Calculated properties

Crystal; System; Functional; Remark; Energy of mixing from Al2PBr and Ga2PBr as such sheets [meV/atom]
ordered Al0.5Ga1.5PBr; two-dimensional crystal; HSEsol; doubtful: it includes the strain energy of another functional's geometry; 9.083